germanium (space group Fd-3m), O interstitial at an extrinsic (111) SF, charge 0 / r2SCAN (VASP) (remark: not checked against measurements) / E_seg at the lowest-energy site in or beside the fault (negative means bound) -0.078 eV
ruthenium metal (space group P63/mmc), Sb substituting for Ru at the (10-12) coherent twin boundary / PBEsol on r2SCAN geometries (remark: not checked against measurements; the reference site may not be converged) / segregation energy E_seg at the fault-plane site with the smaller atomic volume, negative if segregation is favourable -0.280 eV / segregation energy at the lowest-energy site near the fault (negative = bound) -0.434 eV
carborundum (space group F-43m), Si-site Sn at the (111) ISF, charge 0 / PBEsol on rescaled r2SCAN geometries (VASP) (remark: not checked against measurements) / segregation energy at the site closest to the fault plane (negative = bound) -0.035 eV
copper (space group Fm-3m), Cu-site Ge at the (111) ISF / RPBE on r2SCAN geometries (remark: not checked against measurements) / segregation energy at the site closest to the fault plane (negative = bound) -0.076 eV
NiAl (space group Pm-3m), Sc on Ni's site at the antiphase boundary on (110), with a shift of 1/2[1-11], after sliding sideways from the ideal structure / r²SCAN (remark: not checked against measurements) / segregation energy at the site closest to the fault plane (negative = bound) -0.612 eV
metallic rhodium (space group Fm-3m), Rh-site Bi at the (111) ISF / RPBE on r2SCAN geometries (remark: not checked against measurements) / segregation energy at the site closest to the fault plane (negative = bound) -0.090 eV
aluminium arsenide (space group F-43m), Ge_Al at the (110) APB, after sliding sideways from the ideal structure, charge +1 / r²SCAN (remark: not checked against measurements; the reference site may not be converged) / segregation energy at the site closest to the fault plane (negative = bound) -0.928 eV
Re (space group P63/mmc), Y on Re's site at the I2 stacking fault on (0001) / RPBE on r2SCAN geometries (remark: not checked against measurements) / segregation energy at the site closest to the fault plane (negative = bound) -0.848 eV